First-principles data

r2SCAN+rVV10 run on GeSiAsP (space group No. 156) finished: layer thickness between outermost atomic planes = 4.49 Å, layer strain upon isolation from the bulk = -0.3 %, interlayer distance in the bulk crystal = 7.77 Å, shortest distance between atoms in adjacent layers = 3.90 Å
r2SCAN+rVV10 run on PbIn2I2Br2 (space group No. 12) finished: layer thickness between outermost atomic planes = 4.00 Å, interlayer distance in the bulk crystal = 6.60 Å, shortest distance between atoms in adjacent layers = 3.52 Å
r2SCAN+rVV10 run on Y2CoC (space group Immm) finished: layer thickness between outermost atomic planes = 3.30 Å, interlayer distance in the bulk crystal = 6.31 Å, shortest distance between atoms in adjacent layers = 3.87 Å
r2SCAN+U+rVV10 run on MnSb2F12 (space group No. 2) finished: layer thickness between outermost atomic planes = 7.42 Å, interlayer distance in the bulk crystal = 8.15 Å, shortest distance between atoms in adjacent layers = 2.81 Å
r2SCAN+rVV10 run on MgS2O6F2 (space group P-3) finished: layer thickness between outermost atomic planes = 6.18 Å, layer strain upon isolation from the bulk = -0.6 %, interlayer distance in the bulk crystal = 6.52 Å, shortest distance between atoms in adjacent layers = 2.93 Å
r2SCAN+rVV10 run on NdSmGeI2 (space group No. 156) finished: layer thickness between outermost atomic planes = 7.31 Å, layer strain upon isolation from the bulk = 0.0 %, interlayer distance in the bulk crystal = 10.75 Å, shortest distance between atoms in adjacent layers = 4.25 Å
r2SCAN+rVV10 run on C12H10Cu2N4O8 (space group No. 14) finished: layer thickness between outermost atomic planes = 8.82 Å, interlayer distance in the bulk crystal = 7.88 Å, shortest distance between atoms in adjacent layers = 2.25 Å
r2SCAN+rVV10 run on Na(H3PO4)(HSO4) (space group No. 4) finished: layer thickness between outermost atomic planes = 9.28 Å, interlayer distance in the bulk crystal = 8.43 Å, shortest distance between atoms in adjacent layers = 1.58 Å
r2SCAN+rVV10 run on C14H11KO4 (space group No. 15) finished: layer thickness between outermost atomic planes = 14.04 Å, interlayer distance in the bulk crystal = 14.53 Å, shortest distance between atoms in adjacent layers = 2.32 Å
r2SCAN+rVV10 run on lithium hexahydroxoplatinate(IV) (Li2Pt(OH)6) (space group No. 147) finished: layer thickness between outermost atomic planes = 3.61 Å, layer strain upon isolation from the bulk = -0.7 %, interlayer distance in the bulk crystal = 4.45 Å, shortest distance between atoms in adjacent layers = 1.86 Å
r2SCAN+rVV10 run on Nb2PdS6 (space group C2/m) finished: layer thickness between outermost atomic planes = 3.64 Å, interlayer distance in the bulk crystal = 5.85 Å, shortest distance between atoms in adjacent layers = 3.37 Å
r2SCAN+rVV10 run on digallium pentatelluride (Ga2Te5) (space group No. 9) finished: layer thickness between outermost atomic planes = 4.08 Å, interlayer distance in the bulk crystal = 6.77 Å, shortest distance between atoms in adjacent layers = 3.77 Å
r2SCAN+rVV10 run on In2SiSeS2 (space group No. 2) finished: layer thickness between outermost atomic planes = 4.22 Å, interlayer distance in the bulk crystal = 5.90 Å, shortest distance between atoms in adjacent layers = 3.42 Å
r2SCAN+rVV10 run on CaB2N2H10 (space group C2) finished: layer thickness between outermost atomic planes = 5.33 Å, interlayer distance in the bulk crystal = 6.30 Å, shortest distance between atoms in adjacent layers = 2.24 Å
r2SCAN+rVV10 run on tantalum triselenide (TaSe3) (space group No. 11) finished: layer thickness between outermost atomic planes = 6.92 Å, interlayer distance in the bulk crystal = 8.16 Å, shortest distance between atoms in adjacent layers = 3.56 Å
r2SCAN+rVV10 run on PtAsS4 (space group No. 12) finished: layer thickness between outermost atomic planes = 2.79 Å, interlayer distance in the bulk crystal = 5.71 Å, shortest distance between atoms in adjacent layers = 3.55 Å